free-standing (001) slab of polar orthorhombic (Pca21) Hf0.5Zr0.5O2 with 6 cation layers, polar c axis, alternate Hf and Zr layers, 1 × 2 in-plane cell, OH⁻/H⁺ passivation (2 of each, OH⁻ on the positive face, H⁺ on the negative face), 2 La-for-Hf substitution and 1 O vacancy per 53 Å² cell, dopants in the outermost cation plane at the negative face by LDA on r2SCAN+rVV10 geometries (remark: the same calculation in r2SCAN+rVV10 missed its lab check; includes a rearrangement of a face with the dopants in the middle) => segregation energy from the film's middle (negative if favorable) -0.787 eV per La